First-principles data

We ran HSE03 on wurtzite gallium phosphide (space group No. 186) and found that its CBM effective mass is 0.19 m_0. As measured, GaP (zincblende, F-43m) has an electron mass of 0.35 m_e.
When cubic BaZrO3 (space group Pm-3m) is calculated with LDA, the CBM effective mass is 0.47 m_0.